Computed values

Formula  Space group  System  Theory  Result
Lu₃As₅O₁₂  P1, No. 1  N_O defect  r2SCAN, against HSE06's band edges  acceptor CTL w.r.t. VBM 1.73 eV; N defect level depth (deepest level) 1.73 eV
RaLa2SnOS  P4/nmm  -  r2SCAN+rVV10  V/N 29.5 Å³ per atom
AlTi₁₇O₃₆  I-4m2, No. 119  -  r2SCAN+U  V/N 11.4 Å³ per atom
RbIn₃Mo₁₂Se₅S₇  Pm, No. 6  -  r2SCAN+rVV10  area-averaged γ of the equilibrium crystal shape (ECS) 0.37 J m⁻²; area fraction of the dominant facet family in the Wulff shape 29 %; flatness of the equilibrium crystal habit 1.01; elongation of the equilibrium crystal shape 4.61; ECS sphericity 0.72; 5 nm particle formation energy -0.560 eV atom⁻¹
K₈H₃O  R-3m, No. 166  -  r2SCAN+rVV10  mass density 1.33 g/cm³; formation energy with respect to competing phases 61 meV per atom; atomisation energy per atom 1.85 eV atom⁻¹; density of states at the Fermi level 0.19 per eV per atom
Y₄Hf₆Ga₂N₅  C2/m, No. 12  (001) facet  PBEsol  work function φ 2.84 eV
Lu₃MgAs₃Te  P4/nmm, No. 129  (001) facet  r2SCAN+rVV10  surface energy 0.27 J m⁻²
hafnium(IV) silicate (HfSiO₄)  I4₁/amd, No. 141  -  HSE06  net magnetization 0.00 Bohr magnetons per atom